Computed values

KTl(HF2)2 (I422)
functional: r²SCAN shifted to the HSE06 gap
long-wavelength index of refraction: 1.57
optical dielectric constant: 2.48
index of refraction at 589 nm: 1.59
long-wavelength Δn: 0.009
birefringence at a wavelength of 589 nm: 0.009
Abbe coefficient: 41

Ni3OF5 (P1)
functional: r²SCAN+U shifted to the HSE06 gap
long-wavelength index of refraction: 1.68
optical dielectric constant: 2.82
index of refraction at 589 nm: 1.73
long-wavelength Δn: 0.044
birefringence at a wavelength of 589 nm: 0.052
Abbe coefficient: 15

Ca2CeHfP4 (P2/m)
functional: r²SCAN shifted to the HSE06 gap
long-wavelength index of refraction: 4.02
optical dielectric constant: 16.2
index of refraction at 589 nm: 3.27
long-wavelength Δn: 0.561
birefringence at a wavelength of 589 nm: 0.306
direct absorption edge (α = 1 μm⁻¹): 0.81 eV

PbGeI4 (C2/m)
functional: r²SCAN shifted to the HSE06 gap + spin-orbit coupling
long-wavelength index of refraction: 2.66
optical dielectric constant: 7.09
index of refraction at 589 nm: 3.02
long-wavelength Δn: 0.135
birefringence at a wavelength of 589 nm: 0.270
direct absorption edge (α = 1 μm⁻¹): 2.33 eV

CsRbGeBr4 (I4mm)
functional: r²SCAN+rVV10 shifted to the HSE06 gap
long-wavelength index of refraction: 2.18
optical dielectric constant: 4.76
index of refraction at 589 nm: 2.28
long-wavelength Δn: 0.344
birefringence at a wavelength of 589 nm: 0.394
direct absorption edge (α = 1 μm⁻¹): 1.64 eV

V2Sb(PO4)3 (C2/c)
functional: r²SCAN+U shifted to the HSE06 gap
long-wavelength index of refraction: 1.83
optical dielectric constant: 3.36
index of refraction at 589 nm: 1.87
long-wavelength Δn: 0.116
birefringence at a wavelength of 589 nm: 0.125
Abbe coefficient: 26

Rb2Se3 (Cmc2_1)
functional: r²SCAN+rVV10 shifted to the HSE06 gap
long-wavelength index of refraction: 2.28
optical dielectric constant: 5.18
index of refraction at 589 nm: 2.65
long-wavelength Δn: 0.645
birefringence at a wavelength of 589 nm: 1.201
direct absorption edge (α = 1 μm⁻¹): 1.70 eV

Sr5Bi2O2 (P4/mmm)
functional: r²SCAN+rVV10 shifted to the HSE06 gap
long-wavelength index of refraction: 2.73
optical dielectric constant: 7.43
index of refraction at 589 nm: 3.18
long-wavelength Δn: 0.207
birefringence at a wavelength of 589 nm: 0.072
direct absorption edge (α = 1 μm⁻¹): 1.42 eV

Y4Bi2S9 (P-3c1)
functional: r²SCAN shifted to the HSE06 gap + spin-orbit coupling
long-wavelength index of refraction: 2.76
optical dielectric constant: 7.61
index of refraction at 589 nm: 3.20
long-wavelength Δn: 0.055
birefringence at a wavelength of 589 nm: 0.042
direct absorption edge (α = 1 μm⁻¹): 2.25 eV

PtPS (Pbcn)
functional: r²SCAN+rVV10 shifted to the HSE06 gap
long-wavelength index of refraction: 3.13
optical dielectric constant: 9.79
index of refraction at 589 nm: 3.46
long-wavelength Δn: 0.465
birefringence at a wavelength of 589 nm: 0.479
direct absorption edge (α = 1 μm⁻¹): 2.67 eV

TlCuCoCl4 (I-4)
functional: r²SCAN+U+rVV10 shifted to the HSE06 gap
long-wavelength index of refraction: 1.88
optical dielectric constant: 3.53
index of refraction at 589 nm: 1.95
long-wavelength Δn: 0.100
birefringence at a wavelength of 589 nm: 0.121
Abbe coefficient: 13

NpO(PO4) (Pnma)
functional: r²SCAN shifted to the HSE06 gap
long-wavelength index of refraction: 1.88
optical dielectric constant: 3.52
index of refraction at 589 nm: 1.92
long-wavelength Δn: 0.204
birefringence at a wavelength of 589 nm: 0.223
Abbe coefficient: 24

C17H11N3 (P-1)
functional: r²SCAN+rVV10 shifted to the HSE06 gap
long-wavelength index of refraction: 1.91
optical dielectric constant: 3.65
index of refraction at 589 nm: 2.00
long-wavelength Δn: 0.468
birefringence at a wavelength of 589 nm: 0.567
Abbe coefficient: 11

C10H12O3N2 (P1)
functional: r²SCAN+rVV10 shifted to the HSE06 gap
long-wavelength index of refraction: 1.60
optical dielectric constant: 2.55
index of refraction at 589 nm: 1.61
long-wavelength Δn: 0.140
birefringence at a wavelength of 589 nm: 0.149
Abbe coefficient: 48

sodium thiocarbonate (C2/c)
functional: r²SCAN shifted to the HSE06 gap
long-wavelength index of refraction: 2.00
optical dielectric constant: 4.01
index of refraction at 589 nm: 2.12
long-wavelength Δn: 0.395
birefringence at a wavelength of 589 nm: 0.501
direct absorption edge (α = 1 μm⁻¹): 2.82 eV

Na2Mn2CrO6 (C2)
functional: r²SCAN+U shifted to the HSE06 gap
long-wavelength index of refraction: 2.06
optical dielectric constant: 4.25
index of refraction at 589 nm: 2.15
long-wavelength Δn: 0.327
birefringence at a wavelength of 589 nm: 0.389
Abbe coefficient: 15